Simulation summary

* monoclinic Ba2PbCeO6 (No. 14): r2SCAN calculated band gap 2.51 eV
* TlBiF6 (Pmn21): r2SCAN calculated band gap 2.79 eV
* orthorhombic Li2FeF4 (No. 55): r2SCAN+U calculated band gap 3.39 eV
* orthorhombic Np2Pt3Si4 (No. 63): r2SCAN calculated band gap 0.00 eV
* trigonal HoAgSe2 (No. 156): HSE06 (remark: 4f levels left out) calculated band gap 2.61 eV
* Ag2BaSiTe4 (I-42m): HSE06 calculated band gap 0.79 eV
* AlBS3 (C2/c): HSEsol calculated band gap 1.82 eV
* orthorhombic Sc3Mg2ZrSi4 (No. 63): r2SCAN calculated band gap 0.00 eV
* NaCaN (P42/mmc): r2SCAN calculated band gap 0.59 eV
* monoclinic V2NF (No. 14): r2SCAN calculated band gap 0.05 eV
* CsBaTa2S6 (C2): HSE06 calculated band gap 0.34 eV
* tetragonal RbKTe (No. 129): HSE06 calculated band gap 2.68 eV
* orthorhombic MgAl2SiAs4 (No. 31): HSE06 calculated band gap 2.10 eV
* CsTlHfO3 (P4/nmm): HSE06 calculated band gap 3.55 eV
* orthorhombic AgPb2SbSe4 (No. 65): HSE06 calculated band gap 0.00 eV
* hexagonal Na3P (No. 194): HSE06 calculated band gap 1.10 eV
* monoclinic Na2La2O2I5 (No. 12): HSE06 calculated band gap 2.66 eV
* monoclinic Cs2La3YCl14 (No. 11): HSE06 calculated band gap 5.80 eV
* tetragonal Si(OH)4 (No. 88): DD-r2SCANH calculated band gap 10.53 eV
* rhombohedral TiV(BO3)2 (No. 148): HSE06 calculated band gap 1.45 eV
* hexagonal KLiBeF4 (No. 173): DD-r2SCANH calculated band gap 13.65 eV
* monoclinic RuOsP8 (No. 4): HSE06 calculated band gap 1.99 eV
* rhombohedral Ni16N3 (No. 166): r2SCAN calculated band gap 0.00 eV
* tetragonal KRh2S2 (No. 139): PBE calculated band gap 0.00 eV